Computed values

## SrPdO3 (space group Pnma, #62), (210) face
r2SCAN+rVV10 results
remark: perhaps lowered by a distortion
surface energy γ: 1.7 J m⁻²